At the RPBE + harmonic transition-state theory on rescaled rev-vdW-DF2 geometries and vibrations level, hydrogen in-diffusion at W(100) (1.2 × 10¹⁴ H atoms/cm², from the preferred adsorption site to the preferred site up to 2.15 Å below the surface, tunneling not included) (remark: the same calculation in rev-vdW-DF2 missed its lab check) shows a log10 k (k in s⁻¹) at 200 °C of -5.6, a log10 k (k in s⁻¹) at 300 °C of -2.3 and a log10 k (k in s⁻¹) at 400 °C of 0.0.

At the DFT-HSE06 level, aluminum replacing silicon adjacent to fluorine replacing oxygen in orthorhombic Si2N2O (disilicon dinitride oxide) [Cmc2_1, orthorhombic] (lowest-energy configuration for each charge state) (remark: the pair may not be bound; not checked against measurements) shows a relaxation volume for q = -2, E_F at the VBM of 7.3 Å3, a relaxation volume of the defect with charge -2, electron chemical potential at the CBM of -11.2 Å3, a change in formation energy per unit tensile biaxial strain in the (001) plane for charge state -2 with the Fermi level at the valence band maximum of -68 meV/% and a formation energy strain slope, uniaxial tension ∥ [100], q = -2, E_F − E_VBM = 0 of -26 meV/%.